Calculated properties

We ran PBEsol on the (0 0 1) surface of Al5 Nb1 Ru6 (space group No. 71) (6.4 Å film) and found that its computed bandgap energy is 0.00 eV.
When Ge1 In2 S1 (space group No. 122) is calculated with TASK, the computed bandgap energy is 0.88 eV.
We ran HISS on the (1 1 0) surface of Pb1 S2 Se1 Sn2 (space group No. 36) (5.7 Å film) and found that its computed bandgap energy is 2.53 eV.
When Ag6 Au5 Sn1 (space group No. 71) is calculated with r²SCAN+SOC, the computed bandgap energy is 0.00 eV.
We ran HSE06 on the (0 1 0) surface of Bi1 Nb1 O4 (space group No. 15) (5.6 Å film) and found that its computed bandgap energy is 4.14 eV. Experimentally, bulk Bi1 Nb1 O4 (phase not stated) has a band gap of 2.6 eV.
When the (11-20) surface of CsYMnBr6 (space group P312) (3.5 Å film) is calculated with PBEsol, the computed bandgap energy is 2.10 eV.
When Fe1 N3 Pt3 Ti6 V2 (space group No. 12) is calculated with HSE06, the computed bandgap energy is 0.00 eV.
When Ga2 Se2 Te3 (space group No. 12) is calculated with DD-RSH-CAM, the computed bandgap energy is 1.25 eV.
We ran r2SCAN on the (0 1 0) surface of As2 In5 P2 Sb1 (space group No. 8) (8.6 Å film) and found that its computed bandgap energy is 1.32 eV.
When ordered Pd$_4$Te$_{0.5}$S$_{0.5}$ (space group No. 81) is calculated with HSE06, the computed bandgap energy is 0.00 eV.
We ran HSE06 on Al3 O1 S2 Y9 (space group No. 164) and found that its computed bandgap energy is 0.00 eV.
We ran HISS on the (100) surface of KNaSmNbO5 (space group P4/nmm) (5.6 Å film) and found that its computed bandgap energy is 4.83 eV.
When the (1 1 0) surface of Al2 N1 P1 (space group No. 26) (6.0 Å film) is calculated with LDA, the computed bandgap energy is 2.09 eV.
We ran PBEsol+DMFT on the (1 1 0) surface of Co1 Pt1 Si1 (space group No. 216) (3.9 Å film) and found that its computed bandgap energy is 0.00 eV.
We ran r2SCAN on the (1 1 0) surface of As3 Pd2 Sr3 (space group No. 63) (8.1 Å film) (remark: doubtful: the gap is so narrow that the bands may be crossed or inverted) and found that its computed bandgap energy is 0.02 eV.
When the (1 1 0) surface of In1 Ir2 Ti1 (space group No. 123) (6.3 Å film) is calculated with HSE06, the computed bandgap energy is 0.00 eV.
When the (1 0 0) surface of Ni1 Pt1 Ti1 Zn1 (space group No. 119) (5.7 Å film) is calculated with WC, the computed bandgap energy is 0.00 eV.
When the (0 1 0) surface of O4 Ta1 Ti1 (space group No. 13) (5.6 Å film) is calculated with HSE06, the computed bandgap energy is 2.18 eV.
When Ge1 In2 Te6 (space group No. 15) is calculated with HSE06, the computed bandgap energy is 1.15 eV.
When C3 Zr4 (space group No. 65) is calculated with vdW-DF-C09, the computed bandgap energy is 0.00 eV.
We ran SOGGA11 on Hf1 O3 Sr1 (space group No. 63) and found that its computed bandgap energy is 4.13 eV. In experiments on Hf1 O3 Sr1 (cubic perovskite, Pm-3m), the band gap is 6.1 eV.
When NiSn (space group P6/mmm) is calculated with HISS, the computed bandgap energy is 0.00 eV.
When the (0 1 0) surface of Bi5 La6 Sb1 (space group No. 12) (6.9 Å film) is calculated with PBEsol, the computed bandgap energy is 0.00 eV.
When the (0 1 0) surface of As3 Cu1 Sn2 (space group No. 9) (6.2 Å film) is calculated with r²SCAN+D3(BJ), the computed bandgap energy is 0.00 eV.